First-principles data

[PBEsol+SOC] cubic H3Ru (space group Pm-3m, No. 221): density of states within about 0.2 eV of the Fermi level = 0.344 states/eV per atom
[DFT (LDA)] tetragonal FeLiO6Pb2 (space group I4/m, No. 87): density of states within about 0.2 eV of the Fermi level = 0.325 states/eV per atom, spin polarisation near the Fermi level = -23.60 %, largest spin moment on one atom = 1.649 μB
[AM05] orthorhombic GeRh7 (space group Pmm2, No. 25), keeping the Co7Ge lattice: density of states within about 0.2 eV of the Fermi level = 0.843 states/eV per atom
[SCAN] cubic Cd3PbTe4 (space group Pm-3m, No. 221), keeping the Hg3PbTe4 lattice: density of states within about 0.2 eV of the Fermi level = 0.242 states/eV per atom
[HSE12s+SOC] ZrSi2 (space group Cmcm): density of states within about 0.2 eV of the Fermi level = 0.235 states/eV per atom
[vdW-DF3-opt2] tetragonal Cd2S2SeZn (space group I4mm, No. 107): density of states within about 0.2 eV of the Fermi level = 0.185 states/eV per atom
[r2SCAN+D3(BJ)] triclinic F5O2Pd (space group P1, No. 1), at 0.5 GPa: density of states within about 0.2 eV of the Fermi level = 0.677 states/eV per atom
[DFT (r2SCAN)] cubic perovskite NbO3Sr, biaxial ε∥ = -0.8%, (111) plane: density of states within about 0.2 eV of the Fermi level = 0.238 states/eV per atom, energy relative to the unstrained cell = 1.553 meV/atom, mean in-plane stress, positive in tension = -2.193 GPa
[rMS-RPBEl] tetragonal CuNi4Pt3 (space group I4/mmm, No. 139), at 10 GPa: density of states within about 0.2 eV of the Fermi level = 1.184 states/eV per atom, spin polarisation near the Fermi level = -58.90 %, largest spin moment on one atom = 0.730 μB
[hybrid DFT (HSE06)] tetragonal Co5Ru4 (space group I4/mmm, No. 139): density of states within about 0.2 eV of the Fermi level = 0.536 states/eV per atom, spin polarisation near the Fermi level = -10.18 %, largest spin moment on one atom = 2.136 μB
[vdW-DF-C09] Y2C electride (space group R-3m), +1.12% shear strain between [11-20] and [0001]: density of states within about 0.2 eV of the Fermi level = 0.926 states/eV per atom, mean Fermi velocity = 2.255 10⁵ m/s, energy relative to the unstrained cell = 0.112 meV/atom, shear stress = 0.154 GPa
[LAK] B11 TiAg (space group P4/nmm), +0.8% uniaxial strain along [110]: density of states within about 0.2 eV of the Fermi level = 0.364 states/eV per atom
[PBEsol+SOC] hexagonal AlCoU (space group P-62m, No. 189), biaxial ε∥ = +2.25%, (0001) plane: density of states within about 0.2 eV of the Fermi level = 1.531 states/eV per atom, largest spin moment on one atom = 1.033 μB, largest orbital moment on one atom, in size = 1.112 μB
[DFT (r2SCAN)] Mg4AlSe5 (space group I4/mmm): density of states within about 0.2 eV of the Fermi level = 0.070 states/eV per atom
[DFT (r2SCAN)] α′-Ag3In, uniaxial strain ε = -1.2% along [110]: density of states within about 0.2 eV of the Fermi level = 0.282 states/eV per atom, mean Fermi velocity = 12.86 10⁵ m/s, energy relative to the unstrained cell = 0.507 meV/atom, uniaxial stress, positive in tension = -0.784 GPa
[TPSS] cubic MgSr (space group Pm-3m, No. 221): density of states within about 0.2 eV of the Fermi level = 0.914 states/eV per atom, mean Fermi velocity = 4.759 10⁵ m/s